First-principles data

## Zr substituting for Hf at the (110) twin boundary in monoclinic HfO2, most stable site, charge 0, one solute atom per 1.15 nm²
r²SCAN results
shortest Zr-O distance from the solute: 2.02 Å
Bader charge of the Zr solute: 2.67 e
Voronoi volume of the Zr solute: 9.8 Å³

## GaAs (F-43m) with Y replacing 1.56% of the Ga atoms (3.4×10²⁰ cm⁻³), periodically repeated neutral dopants, lattice constants fixed at the undoped r2SCAN values, no SOC
LAK on r2SCAN geometries results
remark: not checked against measurements
calculated band gap of the undoped host: 1.416 eV
calculated gap between the doped cell's filled and empty bands (at the sampled k-points): 1.454 eV

## monoclinic zirconium(IV) oxide, Os-on-Zr substitution, charge -1, spin 1/2, about C1 symmetry, nucleus: O with 1 Os at 2.01 Å and 2 Zr at 2.01 to 2.15 Å, 2.01 Å from the atom with the most spin
PBEsol on HSE06 geometries results
isotropic ¹⁷O hyperfine coupling a: -3.40 MHz
axial ¹⁷O hyperfine coupling b (A∥ = a + 2b): -6.76 MHz
quadrupole coupling eQVzz/h of ¹⁷O: -3.20 MHz
net spin on the atom (in its Voronoi cell): 0.051 electrons

## α-cristobalite SiO<sub>2</sub>(101) surface with 4.9 single silanol groups per nm², band of the umbrella of CH3 bonded to N (4 modes per cell) at the reacting site after the step O-Mo(NMe2)3* → O-MoH(NMe2)2* + MeN=CH2 (earlier: Mo(NMe2)4 binds at O-H and loses NMe2 as HNMe2), 1.6 nm² per periodic cell
PBEsol results
remark: not checked against measurements; the product may have lower forms; rough, from few k-points
infrared intensity (per cell, summed over both in-plane directions): 17 km/mol

## amorphous indium zinc oxide with an atomic In:Zn ratio of 1:1, In atom (bonded to 5 O and 1 H; to 6 O without the defect; 1.97 Å from the defect) at an O vacancy holding one H (charge +1; as H on metal; the missing O was bonded to 3 In and 1 Zn; nearest metals Zn at 1.8 Å, In at 2.2 Å, In at 2.3 Å, In at 2.8 Å and In at 2.9 Å)
HSE06 on r2SCAN geometries results
remark: such values missed their lab check, which had only other elements; a learned potential made the glass
quadrupole coupling C_Q of ¹¹⁵In: 265 MHz

## reaction Ru(cod)(CO)3* → Ru(cyclo[CCH2CH2CHCHCH2CH2CH])(CO)3* + H* on Ru(0001) precovered with 10.1 H per nm², 1.59 nm² cell, cod: 1,5-cyclooctadiene
RPBE//rev-vdW-DF2 results
remark: a bond is so stretched that an adsorbate may be little more than its pieces; a ligand is bound by another atom than usual; the barrier may be far too high, as the path may not begin at the reactant's lowest pose; the search may have missed a lower arrangement of the layer; only an estimate, as no saddle converged
activation barrier from the adsorbed reactant: 0.73 eV

## bare Rh(111) surface, band of the Rh-O stretch of O bonded to Mo and Rh (2 modes per cell) at the reacting site after the step MoO2Cl2 → MoO2Cl* + Cl*, 1.0 nm² per periodic cell
r2SCAN+rVV10 results
remark: such values missed their lab check in r2SCAN+rVV10; the product may have lower forms
harmonic wavenumber of the band's lowest mode: 347 cm-1
harmonic wavenumber of the band's highest mode: 375 cm-1

## IrAl in Pm-3m, I hopping between interstitial positions
r2SCAN+rVV10 on rescaled r2SCAN geometries results
remark: not checked against measurements; the real crystal is probably full of vacancies, unlike this ideal one; the small cell strains the interstitial, raising its energy; the small cell strains the saddle, raising its energy
migration barrier for diffusion in three dimensions (without zero-point energy): 1.26 eV
migration barrier for diffusion in three dimensions (with zero-point energy from r2SCAN): 1.25 eV

## a shorted capacitor of polar (Pca21) Hf0.5Zr0.5O2 (111) between Pt(111) electrodes, 6 cation planes thick, ordered alloy, fcc Pt strained to fit the film, abrupt single-domain model, polarization counted from cubic fluorite, with 1/2 O removed and 1/2 N added for each outermost cation at its top interface, polarized toward the top interface, at the interface that the polarization points away from
r2SCAN+rVV10 results
remark: not checked against measurements; an electrode reconstructed
distance from the film's outermost cations to the electrode's first plane: 3.01 Å
buckling of the electrode's first plane: 0.16 Å
Bader charge of the nearer half of the electrode: 0.31 e/nm²
mean Bader charge of the film's outermost O: -1.21 e
greatest height of the film's O beyond its outermost cations: 1.08 Å

## β-Si3N4(0001) with 6.0 NH2 and 6.0 NH per nm², band of the free N-H stretch of hydrogen-bonded NH2 bonded to Hf and Si (one mode per cell) at the reacting site before the step N-HfCl(NH2)2* + NH3 → N-Hf(NH2)3* + HCl (earlier: HfCl4 binds at N-H and loses Cl as HCl, then NH3 replaces the grafted group's Cl with NH2, releasing HCl (twice)), 1.5 nm² cell
rev-vdW-DF2 results
mean length of the stretching bonds: 1.029 Å

## bare wurtzite ZnO(10-10), reaction InMe3 → InMe2* + Me* (dissociative adsorption), 1.34 nm² cell
ωB97M-V//r2SCAN+rVV10 results
remark: not checked against measurements
adsorption energy before reaction (negative if bound): -1.85 eV
reaction energy (from the separated reactants to the product): -1.99 eV

## amorphous indium zinc oxide with an atomic In:Zn ratio of 1:2, O atom (neighbours Zn at 1.94 Å (which has 4 O), Zn at 1.97 Å (4 O), Zn at 2.00 Å (4 O), In at 2.19 Å (4 O); 3.15 Å from the defect) at an O vacancy (charge 0; the missing O was bonded to 1 In and 3 Zn; nearest metals Zn at 1.6 Å, In at 1.6 Å, Zn at 2.2 Å, Zn at 2.8 Å and In at 3.3 Å)
r²SCAN results
remark: such values missed their lab check; a learned potential made the glass; it may ionize in a larger cell
quadrupole coupling C_Q of ¹⁷O: -2.72 MHz
field-gradient asymmetry η: 0.65

## ZnSe (zinc monoselenide), Ge-on-Zn substitution, charge +2, atom: Ge with 4 Se at 2.41 Å, part of the defect
PBEsol ΔSCF on r2SCAN geometries results
remark: such values missed their lab check; less sure, as charge may have moved towards the hole
core-level Ge 2p binding-energy shift (relative to Ge on Zn's site at charge 0): 1.94 eV

## 2H-molybdenum(IV) telluride in P6<sub>3</sub>/mmc, Pb-on-Mo substitution, Δμ<sub>i</sub> = 0 for all elements, relative to the elemental phases
HSE06 results
remark: a hybrid suits this metal reservoir poorly; not checked against measurements
formation energy with Fermi level in mid gap: 3.93 eV
most stable charge with Fermi level in mid gap: 0.00 e
formation energy with Fermi level at valence band top (charge +1): 3.74 eV
formation energy with Fermi level at valence band top (charge 0): 3.93 eV
formation energy with Fermi level at valence band top (charge -1): 4.56 eV
formation energy with Fermi level at valence band top (charge -2): 5.69 eV

## gas-phase dissociative ionization e⁻ + MgCp(iPr) → MgCp + iPr⁺ + 2 e⁻
r2SCAN-D4//ωB97X-D3(BJ) results
remark: not checked against measurements
thermochemical threshold energy at 0 K: 9.30 eV

## amorphous indium gallium oxide with an atomic In:Ga ratio of 3:1, O atom (bonded to 4 In; 3.16 Å from the defect) at an O vacancy holding one H (charge -1; as H on metal; the missing O was bonded to 4 In; nearest metals In at 2.0 Å, In at 2.3 Å, In at 2.3 Å, In at 2.3 Å and In at 3.6 Å)
HSE06 on r2SCAN geometries results
remark: such values missed their lab check; a learned potential made the glass; it may ionize in a larger cell; metals trap two of the electrons, and in HSE06 such forms are almost never as stable as charge +1
quadrupole coupling C_Q of ¹⁷O: -3.67 MHz

## pristine hexagonal La<sub>2</sub>O<sub>3</sub>(0001), C atom (bonded to O and 2 C, and to O of the surface) of intact adsorbed acetylacetone (enol), at a coverage of 0.83/nm²
HSE06 ΔSCF on r2SCAN+rVV10 geometries results
remark: its lab check passed, but had no case like this; at best metastable, as a reacted form is lower; a little less sure, as it converged slowly
core-level C 1s binding energy (from the vacuum level of the adsorbate-free surface, calibrated to one measured line): 292.44 eV

## the reaction Ni(acac)2* → Ni(CH3C(O)CHC(CH2)O)(acac)* + H* on Ni/Si-terminated NiSi(111) precovered with 2.6 H per nm², 1.54 nm² cell, acac: acetylacetonate
harmonic transition-state theory on rev-vdW-DF2 results
remark: this method missed its lab check on clean surfaces' barriers; may be too fast, as any rise to the separated fragments isn't counted
log10 of the forward rate constant in s⁻¹ (200 °C): -0.5
log10 of the forward rate constant in s⁻¹ (300 °C): 1.6
log10 of the forward rate constant in s⁻¹ (400 °C): 3.1
log10 of the reaction probability per collision from the gas (300 °C, if the layer doesn't block it): 0.0

## gas-phase reaction Ta(CF3)F4 → Ta(CF3)F3 + F
a collision-limit estimate on CCSD(T)//PBE0-D3(BJ) results
remark: not checked against measurements
log10 of an upper bound on the high-pressure rate constant in s⁻¹ (200 °C): -46.8
log10 of an upper bound on the high-pressure rate constant in s⁻¹ (300 °C): -35.7
log10 of an upper bound on the high-pressure rate constant in s⁻¹ (400 °C): -27.8

## O adsorbed on clean Ta(110), coverage 3.3 nm⁻², removal of one surface atom as TaO2(g), 0.92 nm² slab cell
RPBE//r2SCAN+rVV10 results
remark: not checked against measurements; an upper bound
removal energy (at the easiest site found, with any ligands taken from the surface): 8.23 eV

## Co(CO)<sub>3</sub>(NO)* ⟶ Co(CO)<sub>3</sub>* + NO* on Al/Co-terminated CoAl(110) with a CH<sub>3</sub>CH(CH<sub>2</sub>)CH<sub>3</sub> areal density of 2.2 per nm², slab cell with a surface area of 0.91 nm²
harmonic transition-state theory on optB88-vdW//rev-vdW-DF2 results
remark: the same calculation in rev-vdW-DF2 missed its lab check on clean surfaces' barriers; the layer rearranges into a higher form than its reference, and a lower one may exist; the barrier may be far too high, as the top wasn't joined to the reactant; no saddle, as the path falls straight to the products; may be too fast, as any rise to the separated fragments isn't counted
log10 of the reaction probability per collision from the gas (300 °C, if the layer doesn't block it): 0.0

## amorphous In-Zn oxide (In:Zn = 1:3), Zn atom (bonded to 4 O; 3.14 Å from the defect) at interstitial H (charge -1; as H on metal; nearest metals Zn at 1.6 Å, Zn at 1.9 Å, In at 2.2 Å, Zn at 3.0 Å and Zn at 3.1 Å)
HSE06 on r2SCAN geometries results
remark: such values missed their lab check; a learned potential made the glass; usually not the lowest form at this charge
quadrupole coupling C_Q of ⁶⁷Zn: 20.0 MHz

## amorphous Ga<sub>2</sub>O<sub>3</sub>, O atom (bonded to 3 Ga; 3.26 Å from the defect) at interstitial H (charge -1; as a hydroxyl; nearest metals Ga at 2.4 Å, Ga at 2.5 Å, Ga at 2.8 Å, Ga at 3.0 Å and Ga at 3.0 Å)
r²SCAN results
remark: not checked against measurements; a learned potential made the glass; metals trap two of the electrons; includes a lasting rearrangement of the glass; without the cell's charged background, about 0.2 eV higher per unit of positive charge; with the core hole its sign may differ
initial-state O 1s binding-energy shift (relative to its element's mean in the defect-free film): -0.06 eV
initial-state O 1s binding-energy shift (relative to the same atom without the defect): 0.01 eV

## fluorinated (0001)-oriented alpha-phase Al<sub>2</sub>O<sub>3</sub>, fluorine areal density 10.2×10¹⁴ cm⁻², ligand transfer F* + BCl3 → Cl* + BFCl2, which hands Cl to a top Al atom (originally bonded to 2 O and 2 F), 1.37 nm² slab cell
ωB97M-V//r2SCAN+rVV10 results
remark: not checked against measurements; the starting site has a lower form
adsorption energy before reaction (negative if bound): -0.52 eV
reaction energy (from the separated reactants to the separated products): -0.44 eV
reaction energy (from the separated reactants to the adsorbed products, before desorption): -0.81 eV
desorption energy of the gaseous product: 0.36 eV